Computed values

Cs2POF5 [I4mm] / DFT-PBEsol / shear modulus (Hill average): 6.71 GPa / Young's modulus (Hill average): 17.99 GPa / elastic constant C11: 27.11 GPa / elastic constant C12: 14.38 GPa / elastic constant C13: 14.55 GPa
SnZn4Se2Te3 [R3m] / DFT (r2SCAN) (remark: doubtful: it relaxed to a cell whose proportions differ from the given one's by over 8%; without LO-TO splitting) / highest zone-center phonon: 240 cm⁻¹